Simulation summary

1. Sb-site-doped InSb (F-43m) with 4.5×10²⁰ S atoms per cm³ (3.12% of that sublattice), ordered doping with neutral centers, lattice parameters constrained to undoped r2SCAN+rVV10 values, excluding spin-orbit coupling: HSE06 on r2SCAN geometries (remark: not checked against measurements) change in VBM energy due to doping, with the host atom cores as reference -0.071 eV, VBM spectral weight 96 %, fraction of the valence band edge state on sulfur 0.8 %, ΔE<sub>CBM</sub> (doped minus undoped, host cores aligned) -0.243 eV, band-unfolding weight of the CBM state 85 %, fraction of the conduction band edge state on sulfur 2.3 %
2. In2O3 (Ia-3) with Si on 1.56% of the In sites (4.8×10²⁰ cm⁻³), periodic array of neutral dopants, site beside 6 O, at the undoped r2SCAN lattice, site symmetry -3, no spin-orbit coupling: LAK on r2SCAN geometries (remark: not checked against measurements; another form is close in energy, and other methods may prefer it) change in VBM energy due to doping, with the host atom cores as reference 0.009 eV, VBM spectral weight 92 %, fraction of the valence band edge state on silicon 0.0 %, ΔE<sub>CBM</sub> (doped minus undoped, host cores aligned) -0.038 eV, band-unfolding weight of the CBM state 99 %, fraction of the conduction band edge state on silicon 0.5 %
3. InSb (F-43m) with Be on 1.56% of the In sites (2.3×10²⁰ cm⁻³), periodic array of neutral dopants, at the undoped r2SCAN+rVV10 lattice, no spin-orbit coupling: r2SCAN (remark: not checked against measurements) change in VBM energy due to doping, with the host atom cores as reference 0.015 eV, VBM spectral weight 99 %, fraction of the valence band edge state on beryllium 0.2 %, ΔE<sub>CBM</sub> (doped minus undoped, host cores aligned) 0.030 eV, band-unfolding weight of the CBM state 100 %, fraction of the conduction band edge state on beryllium 0.4 %
4. GaAs (F-43m) with B on 1.56% of the Ga sites (3.4×10²⁰ cm⁻³), periodic array of neutral dopants, at the undoped r2SCAN lattice, no spin-orbit coupling: r2SCAN (remark: not checked against measurements) change in VBM energy due to doping, with the host atom cores as reference -0.001 eV, VBM spectral weight 99 %, fraction of the valence band edge state on boron 0.2 %, ΔE<sub>CBM</sub> (doped minus undoped, host cores aligned) -0.056 eV, band-unfolding weight of the CBM state 94 %, fraction of the conduction band edge state on boron 1.9 %
5. CdTe (F-43m) with P on 1.56% of the Te sites (2.3×10²⁰ cm⁻³), periodic array of neutral dopants, at the undoped r2SCAN+rVV10 lattice, no spin-orbit coupling: r2SCAN (remark: not checked against measurements) change in VBM energy due to doping, with the host atom cores as reference 0.033 eV, VBM spectral weight 96 %, fraction of the valence band edge state on phosphorus 2.9 %, ΔE<sub>CBM</sub> (doped minus undoped, host cores aligned) 0.011 eV, band-unfolding weight of the CBM state 100 %, fraction of the conduction band edge state on phosphorus 0.8 %
6. Si<sub>3</sub>Ge:Pb (P-4m2, 12.5% of Ge sites, [Pb] = 1.5×10²¹ cm⁻³), non-SOC calculation, ordered alloy host at its undoped r2SCAN lattice constants, periodic neutral impurity array: LAK on r2SCAN geometries (remark: not checked against measurements) change in VBM energy due to doping, with the host atom cores as reference 0.119 eV, VBM spectral weight 93 %, fraction of the valence band edge state on lead 8.3 %, ΔE<sub>CBM</sub> (doped minus undoped, host cores aligned) -0.116 eV, band-unfolding weight of the CBM state 91 %, fraction of the conduction band edge state on lead 9.7 %
7. BAs (space group F-43m) doped with Zn to 1.1×10²¹ cm⁻³ (3.12% substitution of B), periodic neutral impurities, r2SCAN lattice of the undoped host, spin-orbit coupling neglected: LAK on r2SCAN geometries (remark: not checked against measurements) change in VBM energy due to doping, with the host atom cores as reference 0.270 eV, VBM spectral weight 83 %, fraction of the valence band edge state on zinc 6.3 %, ΔE<sub>CBM</sub> (doped minus undoped, host cores aligned) 0.073 eV, band-unfolding weight of the CBM state 97 %, fraction of the conduction band edge state on zinc 1.3 %
8. antimony-doped 2H-WS<sub>2</sub> (P63/mmc) at a doping level of 3.7×10²⁰ atoms/cm³ (1% S-site substitution), bulk layered compound, periodic impurities in the neutral charge state, lattice vectors from r2SCAN+rVV10 before doping, SOC off: r2SCAN on r2SCAN+rVV10 geometries (remark: not checked against measurements) change in VBM energy due to doping, with the host atom cores as reference 0.042 eV, VBM spectral weight 97 %, fraction of the valence band edge state on antimony 1.6 %, ΔE<sub>CBM</sub> (doped minus undoped, host cores aligned) 0.005 eV, band-unfolding weight of the CBM state 98 %, fraction of the conduction band edge state on antimony 0.4 %
9. Si-site-doped SiGe (F-43m) with 7.3×10²⁰ V atoms per cm³ (3.12% of that sublattice), non-SOC calculation, ordered alloy host at its undoped r2SCAN lattice constants, periodic neutral impurity array: LAK on r2SCAN geometries (remark: not checked against measurements) change in VBM energy due to doping, with the host atom cores as reference -0.044 eV, VBM spectral weight 89 %, fraction of the valence band edge state on vanadium 12 %, energy of the minority-spin valence band edge relative to the majority-spin edge 0.145 eV, ΔE<sub>CBM</sub> (doped minus undoped, host cores aligned) 0.039 eV, band-unfolding weight of the CBM state 80 %
10. 2H-WSe2 (P63/mmc) with Cl on 6.25% of the Se sites (2.0×10²¹ cm⁻³), bulk layered crystal, periodic array of neutral dopants, at the undoped r2SCAN+rVV10 lattice, no spin-orbit coupling: r2SCAN on r2SCAN+rVV10 geometries (remark: not checked against measurements) change in VBM energy due to doping, with the host atom cores as reference -0.073 eV, VBM spectral weight 97 %, fraction of the valence band edge state on chlorine 0.5 %, ΔE<sub>CBM</sub> (doped minus undoped, host cores aligned) -0.174 eV, band-unfolding weight of the CBM state 84 %, fraction of the conduction band edge state on chlorine 3.1 %
11. γ-InSe (R3m) with P on 3.12% of the Se sites (5.3×10²⁰ cm⁻³), bulk layered crystal, periodic array of neutral dopants, site beside 3 In (in its layer's lower half, along z), at the undoped r2SCAN+rVV10 lattice, site symmetry 3m, no spin-orbit coupling: HSE06 on r2SCAN+rVV10 geometries (remark: not checked against measurements; another form is close in energy, and other methods may prefer it) change in VBM energy due to doping, with the host atom cores as reference 0.192 eV, VBM spectral weight 89 %, fraction of the valence band edge state on phosphorus 9.1 %, ΔE<sub>CBM</sub> (doped minus undoped, host cores aligned) 0.056 eV, band-unfolding weight of the CBM state 99 %, fraction of the conduction band edge state on phosphorus 1.2 %
12. 2H-MoS<sub>2</sub> (P63/mmc) containing 2.3×10²¹ cm⁻³ substitutional Te_S defects (6.25% of S sites), bulk layered compound, periodic impurities in the neutral charge state, lattice vectors from r2SCAN+rVV10 before doping, SOC off: HSE06 on r2SCAN+rVV10 geometries (remark: not checked against measurements) change in VBM energy due to doping, with the host atom cores as reference 0.068 eV, VBM spectral weight 95 %, fraction of the valence band edge state on tellurium 1.3 %, ΔE<sub>CBM</sub> (doped minus undoped, host cores aligned) -0.067 eV, band-unfolding weight of the CBM state 95 %, fraction of the conduction band edge state on tellurium 4.9 %